DFT results

Zn2ZrHf5O2 (space group #38), at 4 GPa
functional: rev-vdW-DF2
calculated Eg: 0.00 eV

Mg2Ru3O8 (space group C2/m)
functional: HSEsol
remark: doubtful
calculated Eg: 0.56 eV

Sc2TeS (space group R3m), -1% biaxial strain in the (10-10) plane
functional: PBEsol
calculated Eg: 0.00 eV

Pt3Pd3Nb2 (space group #47)
functional: PBEsol
calculated Eg: 0.00 eV

Al3In5P4Sb4 (space group #160)
functional: HSEsol
calculated Eg: 0.24 eV

BaOsN3 (space group Pmc21), on the lattice of BaFeN3
functional: mBEEF
calculated Eg: 0.00 eV

HfSrBaS4 (space group #65), +1% equibiaxial strain in (001), other strain components zero
functional: M08-HX
calculated Eg: 3.99 eV

BaSn2Te3 (space group P-3m1), +1.2% uniaxial strain along [0001]
functional: TASK
calculated Eg: 1.24 eV